Calculations on Zn on the Si site (Zn_Si) in 4H-silicon carbide in No. 186 (4H polytype, charge 0, spin 1, on the hexagonal site of Si, about Cs symmetry, nucleus: Si with 4 C at 1.87 to 1.90 Å, 1.87 Å from the atom with the most spin) with r2SCAN on HSE06 geometries yield a net spin on the atom (in its Voronoi cell) of 0.006 electrons.
With hybrid DFT (HSE06), we obtain for N on the O site (N_O) in rutile tin dioxide in No. 136 (charge 0, spin 1/2, about C2v symmetry, nucleus: O with 3 Sn at 2.06 to 2.07 Å, 2.93 Å from the atom with the most spin, mean of 4 alike, the higher in isotropic coupling's size of 2 such) a principal ¹⁷O hyperfine value (smallest in size) of -0.10 MHz, a principal ¹⁷O hyperfine value (middle in size) of -0.36 MHz, a principal ¹⁷O hyperfine value (largest in size) of -7.46 MHz and a core-polarization part of the isotropic ¹⁷O hyperfine coupling of 1.60 MHz.
Calculations on the gas-phase ion-pair formation e⁻ + SnMe(NMe2)2 → SnMe(NMe2)⁺ + NMe2⁻ + e⁻ with PBE0-D3(BJ)//ωB97X-D3(BJ) (remark: not checked against measurements) yield a thermochemical threshold energy at 0 K of 7.97 eV.
Calculations on the reaction O-[C5H13O2Si]* + Ru(EtCp)2 → O-Ru(EtCp)* + [C5H13O2Si]EtCp (Ru(EtCp)2 = bis(ethylcyclopentadienyl)ruthenium) at a full inhibitor layer of trimethoxy(propyl)silane (bound by Si(nPr)(OMe)3 + H* → SiC5H13O2* + CH4O; 2.8 per nm²) on a-SiO2 with a surface OH coverage of 4.1 per nm² (lateral cell area 1.45 nm², under 10 Pa of gas) with transition-state theory on rev-vdW-DF2//r2SCAN+rVV10 (remark: not checked against measurements; from a constrained structure, not a true saddle; one patch of a glass that a learned potential made; the final products' energy is unknown; the slab has a lower form; with estimated vibrations) yield a log10 of the net rate per site in s⁻¹, ignoring competing reactions (150 °C) of -65.4, a log10 of the net rate per site in s⁻¹, ignoring competing reactions (250 °C) of -53.6 and a log10 of the net rate per site in s⁻¹, ignoring competing reactions (350 °C) of -45.5.
Calculations on the gas-phase reaction SiCl3(O2CH) → SiHCl3 + CO2 with CCSD(T)//PBE0-D3(BJ) (remark: not checked against measurements) yield a reaction enthalpy at 298 K of 60.6 kJ/mol.
With HSE06 on r2SCAN geometries, we obtain for an In atom (neighbours O at 2.05, 2.09, 2.16, 2.32 and 2.39 Å; nearest metal Zn at 2.77 Å; 2.05 Å from the defect) at an O vacancy (charge +1; the missing O was bonded to 3 In and 1 Zn; nearest metals Zn at 1.9 Å, In at 2.1 Å, In at 2.6 Å, In at 2.6 Å and In at 3.2 Å) in amorphous In-Ga-Zn oxide (In:Ga:Zn = 2:1:3) (remark: a learned potential made the glass; it may ionize in a larger cell; this form is never the stable one in HSE06) a net s spin on the atom (in its PAW sphere) of 0.052 electrons, a net p spin on the atom (in its PAW sphere) of 0.067 electrons and a net d spin on the atom (in its PAW sphere) of 0.016 electrons.
With RPBE//r2SCAN+rVV10, we obtain for the reaction SiH2(NEt2)2 → SiH(NEt2)2* + H* (SiH2(NEt2)2 = bis(diethylamino)silane) on bare Mo(110) (1.12 nm² cell) (remark: not checked against measurements) a reaction energy (from the separated reactants to the adsorbed products) of -1.22 eV.
Calculations on the gas-phase reaction SnMe3(OPh) → SnMe3 + OPh with ωB97M-V//PBE0-D3(BJ) (remark: not checked against measurements) yield a bond dissociation enthalpy at 298 K of 288.6 kJ/mol, a Gibbs energy of reaction at 298 K and 1 bar of 239 kJ/mol, a Gibbs energy of reaction at 500 K and 1 bar of 202 kJ/mol and a Gibbs energy of reaction at 700 K and 1 bar of 165 kJ/mol.
Calculations on a surface Ru atom (bonded to 6 Al and 4 Ru, and to Cl of the adsorbate; 0.1 Å above the adsorbate-free surface's top heavy atom; one of 2 alike) beside intact adsorbed SiHCl3 on RuAl(110) (clean surface) (areal coverage of 1.00 per square nanometer) with r2SCAN+rVV10 (remark: at best metastable, as a reacted form is lower) yield a shortest bond length Ru-Al of 2.57 Å, a longest bond length Ru-Al of 2.63 Å, a shortest bond length Ru-Ru of 2.96 Å, a longest bond length Ru-Ru of 3.05 Å and a bond length Ru-Cl (to the adsorbate) of 2.59 Å.
Calculations on Sb on the B site (Sb_B) in zinc-blende boron phosphide in No. 216 (charge state q = 0) with DFT-PBEsol (remark: rough, as its electronic state depends on the k-points) yield an on-site force constant of Sb (softest direction) of 18.6 eV/Å², an on-site force constant of Sb (intermediate direction) of 19.5 eV/Å² and an on-site force constant of Sb (stiffest direction) of 19.5 eV/Å².
Calculations on methoxo(methyl)bis(methylcyclopentadienyl)hafnium adsorbed on a full inhibitor layer of aniline (bound by aniline + OH* → C6H6N* + H2O; 4.2 per nm²) on a-HfO2 with a surface OH coverage of 6.7 per nm² (supercell area of 1.19 nm²) with transition-state theory on r2SCAN+rVV10 (remark: not checked against measurements; one patch of a glass that a learned potential made; with estimated vibrations) yield a Arrhenius activation energy of molecular desorption (250 °C) of 0.69 eV, a log10 of the prefactor of molecular desorption in s⁻¹ (250 °C) of 18.8, a log10 of the rate constant of molecular desorption in s⁻¹ (150 °C) of 10.5 and a log10 of the rate constant of molecular desorption in s⁻¹ (250 °C) of 12.1.
With optB88-vdW//r2SCAN+rVV10, we obtain for the reaction Hf(MeCp)2Me(OMe) → C14H19HfO* + H* (by C-H scission; Hf(MeCp)2Me(OMe) = methoxo(methyl)bis(methylcyclopentadienyl)hafnium) at a full inhibitor layer of ethanol (bound by EtOH → C2H5O* + ½ H2; 6.7 per nm²) on bare (110) face of tungsten (supercell area of 1.48 nm²) (remark: not checked against measurements; an unconfirmed saddle; its electronic state is in doubt; the inhibitors move aside, over an unknown barrier) a transition-state energy (relative to the separated reactants) of 2.11 eV, an activation barrier (from the adsorbed state) of 3.07 eV and a shift of the transition-state energy by the inhibitor (inhibited less uninhibited surface, each at its best site) of 4.35 eV.
With r2SCAN-D4//ωB97X-D3(BJ), we obtain for the gas-phase reaction MoH2Cp2 + cyclo[OSiH2OSiH2OSiH2] → MoH(OSiH2OSiH2OSiH3)Cp2 (second reactant: a molecular model of a siloxane ring of three Si; surface modeled: silica) (remark: not checked against measurements) a reaction enthalpy at 298 K of 73.1 kJ/mol.
Calculations on the gas-phase ion-pair formation e⁻ + APTES → CH3CH2OSi(CH2CH2CH2)(OCH2CH3)2⁺ (rearranged) + NH2⁻ + e⁻ (parent molecule: (3-aminopropyl)triethoxysilane) with ωB97M-V//ωB97X-D3(BJ) (remark: not checked against measurements) yield a thermochemical threshold energy at 0 K of 8.47 eV.
With r2SCAN+rVV10, we obtain for cerium-doped HfO2, monoclinic P21/c polymorph, 9.38% cation-site doping (fully relaxed Hf29Ce3O64 supercell, one special quasi-random structure) a mean Bader charge of Ce of 2.41 e, a mean Bader charge of Hf of 2.72 e and a mean Bader charge of O of -1.35 e.
Calculations on tungsten on the hafnium site near the interface of a-HfO2 on a-InGa3Zn2O8 (0.6 Å from interface 2 in a-HfO2, coordinated by 6 O) with hybrid DFT (HSE06) (remark: one site in one model; this method missed its lab check) yield an effective correlation energy U (charge +1) of 0.74 eV.
Calculations on an O vacancy near the interface of amorphous HfO2 on amorphous InGaZn4O7 (1.8 Å into the amorphous InGaZn4O7 from interface 1, total charge +2, reaction: H in the O vacancy + H on a nearby anion → the vacancy + H2) with hybrid DFT (HSE06) (remark: one path at one site in one model; the reactants have a lower arrangement; not checked against measurements) yield a forward barrier of 1.07 eV and a reaction energy (final less initial state) of 0.91 eV.
Calculations on N on O's site in amorphous In-Ga-Zn oxide (In:Ga:Zn = 1:4:1) (at an O site originally bonded to Ga at 1.83 Å, Ga at 1.92 Å, Ga at 2.15 Å) with hybrid DFT (HSE06) (remark: a learned potential made the glass; not checked against measurements, and a related check on crystals missed; one site in one model; includes a lasting rearrangement of the glass) yield a transition level above valence band (+1/-1) of 1.89 eV.
Calculations on the gas-phase dissociative electron attachment e⁻ + SiCl2(NMe2)2 → SiCl(NMe2)2 + Cl⁻ with r2SCAN-D4//ωB97X-D3(BJ) (remark: not checked against measurements) yield a thermochemical threshold energy at 0 K of 1.20 eV.
Calculations on gaseous TaOI (name: iodooxotantalum) with binary-encounter-Bethe (BEB) theory on Hartree-Fock orbitals with an ωB97M-V threshold (remark: not checked against measurements; Hartree-Fock's electronic state may differ from DFT's; a ground state's spin is unsure) yield a total electron-impact ionization cross section at 50 eV of 10.9 Å², a total electron-impact ionization cross section at 70 eV of 11.0 Å², a total electron-impact ionization cross section at 100 eV of 10.4 Å², a total electron-impact ionization cross section at 200 eV of 8.01 Å², a total electron-impact ionization cross section at 500 eV of 4.62 Å² and a total electron-impact ionization cross section at 1000 eV of 2.79 Å².
Calculations on the gas-phase reaction GaH2(iPr) → GaH3 + propene with PBE0-D3(BJ) (remark: not checked against measurements) yield a reaction enthalpy at 298 K of 103.5 kJ/mol and a reaction entropy at 298 K and 1 bar of 139 J/(mol K).
Calculations on a Ga atom (neighbours O at 1.87, 1.91, 1.91 and 2.00 Å; H at 1.74 Å; nearest metal Ga at 2.86 Å; 1.74 Å from the defect) at an O vacancy holding one H (charge +1; as H on metal; the missing O was bonded to 3 Ga; nearest metals Ga at 1.8 Å, Ga at 1.9 Å, Ga at 2.4 Å, Ga at 3.3 Å and Ga at 3.6 Å) in Ga2O3 (amorphous) with LAK ΔSCF on r2SCAN geometries (remark: not checked against measurements; a learned potential made the glass; without the cell's charged background, about 0.2 eV higher per unit of positive charge) yield a core-level Ga 2p binding-energy shift (relative to its element's mean in the defect-free film) of 0.34 eV.
Calculations on a C atom (bonded to 3 H and C; C-C 1.53 Å) of intact adsorbed AlEt3 on adsorbate-free Ir (111) facet (areal coverage of 0.98 per square nanometer) with RPBE ΔSCF on r2SCAN+rVV10 geometries (remark: not checked against measurements; partly dissociated, with a bond stretched by over 18%) yield a core-level C 1s binding-energy shift (relative to C bonded to 3 H and C in gaseous AlEt3, after adding the adsorbate-free surface's work function) of -0.81 eV.
With r2SCAN+rVV10 with HSE06 band edges, we obtain for a Ru interstitial (Ru_i) in zinc-blende gallium antimonide (remark: an unsure finite-size correction; a lower state may be missing; the guest may have taken a host atom's site; such peaks were too low in GaN) an emission peak if radiative (electron capture at charge +1) of 0.49 eV.
Calculations on H on As's site in zinc-blende InAs in F-43m (charge +2, H relaxed off the site, like an interstitial beside a vacancy) with DFT (r2SCAN) yield a distance from H to In (the 2 nearest In among the neighbors of H and of its starting site) of 2.09 Å and a distance from H to In (the 3rd to 4th nearest In among the neighbors of H and of its starting site) of 3.90 Å.
With B3LYP-D4/C-PCM, we obtain for the second transition state in the aqueous cleavage of the Si-O bond of Si(OSiH3)(CH3)2-OSiH3 (a cluster model of a low-k organosilicate) by OH⁻ (3 further explicit waters, etchant at 1 mol/L, associative path; at this point: Si-O breaks) a Si-O distance (bond to the leaving group) of 2.271 Å and a magnitude of the imaginary frequency of 137 cm-1.
With RPBE-D3//r2SCAN+rVV10, we obtain for hexafluorobutadiene adsorbed on hydroxylated bixbyite Y2O3(111), with 3.1 bridging OH per nm² (coverage 0.52 per nm², reacted: split into C4F5 (on O and Y) and F (on Y), 1 C-F bond opened) (remark: not checked against measurements; other products may be lower) a reactive adsorption energy from the gas (negative if exothermic) of -3.31 eV.
With PBEsol ΔSCF on r2SCAN+rVV10 geometries, we obtain for a surface Ru atom (bonded to 9 Ru, and to Cl of the adsorbate; level with the adsorbate-free surface's top heavy atom; one of 11 alike) beside reacted SnCl4 (split into Sn (on Ru) and 4 × Cl (on Ru)) on adsorbate-free Ru (0001) facet (areal coverage of 0.99 per square nanometer) (remark: its lab check passed, but had no case like this; other products may be lower) a core-level Ru 3d5/2 binding energy (from the Fermi level, calibrated to one measured line) of 279.78 eV and a core-level Ru 3d5/2 binding-energy shift (relative to the substrate's own line) of -0.21 eV.
With rev-vdW-DF2, we obtain for Al(CH3)2Cl adsorbed on the N-precovered Al-terminated θ-CuAl2(001) surface (10.9 N atoms/nm²) (A = 1.46 nm²) (remark: this method missed its lab check on clean surfaces; the surface itself rearranges; may include a further rebuilding of the surface) an adsorption energy (negative if bound) of -2.19 eV.
With DFT (r2SCAN), we obtain for LaNiZn in P-62m (r2SCAN structure) a product ρλ of resistivity and mean free path (constant mean free path, along a) of 19.5 ×10⁻¹⁶ Ω m², a product ρλ of resistivity and mean free path (constant mean free path, along c) of 10.2 ×10⁻¹⁶ Ω m² and a product ρλ of resistivity and mean free path (constant mean free path, from the conductivity's mean over directions) of 15.0 ×10⁻¹⁶ Ω m².
Calculations on a vacuum-separated ZrO2 (111) slab containing 2 cation planes and constructed from the non-centrosymmetric orthorhombic structure (space group Pca2_1) (uncapped film with its in-plane lattice relaxed, polar direction c, areas of the unrelaxed cut, sides named by that cut's polarization) with r2SCAN+rVV10 (remark: not checked against measurements; the film left that phase as it relaxed, and what it became depends on the search) yield a spacing between cation layers 1 and 2 (counted from the polarization's positive face) of 3.192 Å.
With r2SCAN-D4//ωB97X-D3(BJ), we obtain for the electron-induced heterolysis In(SH)3 → In(SH)2⁺ + SH⁻ in the gas phase (remark: not checked against measurements) a thermochemical threshold energy at 0 K of 8.00 eV.